Calculated properties

the TiN(100)-supported Mg_2 cluster (bare support) (lowest-energy structure found, unreacted with the surface) was studied in DFT-PBEsol (remark: the same calculation in r2SCAN+rVV10 missed its lab check), where its binding energy per atom against isolated adatoms (positive if bound) equals 0.28 eV, its energy to detach one atom as an isolated adatom equals 0.56 eV, its energy per atom relative to the bulk metal equals 0.72 eV and its binding energy per atom against free atoms (positive if bound) equals 1.00 eV.
Ir_{i} in C1 Ta1 in Fm-3m was studied in DFT-r2SCAN (remark: not checked against measurements; it pushes an atom of C off its site), where its solution energy (against bulk Ir) equals 9.19 eV.
Within r2SCAN+rVV10, polar orthorhombic (Pca21) ZrO2 with Nd on 6.25% of the cation sites and compensating vacancies on 1.56% of the O sites ((001) film, -2% biaxial strain, Zr30Nd2O63 SQS cell, single domain, axis 1 = long axis, axis 3 ∥ P (fluorite reference)) (remark: not checked against measurements) is found to have an elastic constant C11 of 405 GPa, an elastic constant C22 of 355 GPa, an elastic constant C33 of 383 GPa, an elastic constant C23 of 135 GPa, an elastic constant C13 of 132 GPa and an elastic constant C12 of 178 GPa.
Interstitial N in luzonite Ga3AlAs4 in P-43m (an ordered alloy) was studied in DFT-HSE06 (remark: a lower state may be missing; a charge may not be stable; this method missed its lab check), where its highest stable charge equals 1 e.